compound  case  functional  remark  net N growth per cycle at 100 °C [atoms/nm²]  net Ti growth per cycle at 100 °C [atoms/nm²]  net N growth per cycle at 200 °C [atoms/nm²]  net Ti growth per cycle at 200 °C [atoms/nm²]  net N growth per cycle at 300 °C [atoms/nm²]  net Ti growth per cycle at 300 °C [atoms/nm²]
three-pulse thermal ALD process for TiN with Ti(CH₃)Cl₃ first, H₂ second and NH₃ third on N- and Ti-co-terminated TiN(100)  doses: 10 Pa for 2 s then 100 Pa for 10 s then 100 Pa for 10 s, with 5 s purges  a mean-field microkinetic model on optB88-vdW//rev-vdW-DF2 (worse than guessing on published processes)  this model missed its lab check; the model lacks some of a nitride's states, so a lack of growth may be false; growth from the precursor alone may be false; the model has no sink for the precursor's carbon, so any that stays limits growth; no growth of TiN; that may be false, as this functional puts deposition too far uphill  0.00  0.00  0.00  0.00  0.00  0.00